| Crystal | Space group | Case | Theory | Remark | Mean electron mass [m_e] |
|---|---|---|---|---|---|
| Ba4Zn2PNAs2 | Pm | - | DFT (PBEsol) | - | 0.31 |
| InGaS3 | P61 | at 4.5 GPa | DFT (PBEsol) | - | 0.20 |
| HfZrSeO5 | Pm | -1.5% strain applied along the [010] axis | HSE06+D3 | doubtful: the differences between the cells may be largely numerical noise or rounding | 0.57 |
| InAlP2 | P-4m2 | - | DFT-LDA | doubtful | 0.15 |